Sc on Si's site next to Ti on Si's site in 4H-SiC (P63mc) (4H polytype, charge 0, spin 1/2, on the quasi-cubic site of Si and the quasi-cubic site of Si, about C1 symmetry, nucleus: Si with 4 C at 1.86 to 1.88 Å, 1.86 Å from the atom with the most spin, mean of 2 alike) was studied in HSE06 (remark: the isotropic part lacks core polarization), where its isotropic ²⁹Si hyperfine coupling a equals 28.6 MHz and its axial ²⁹Si hyperfine coupling b (A∥ = a + 2b) equals 0.53 MHz.